With DFT-r2SCAN, we obtain for an extra Ta atom in organosilicate glass (SiCOH) with CH2 as a quarter of its bridges (charge 0, mean over cells' lowest sites) (remark: this method missed its lab check; the glass is a bond-switching model) a shortest Ta–X distance (X = any atom) of 1.81 Å.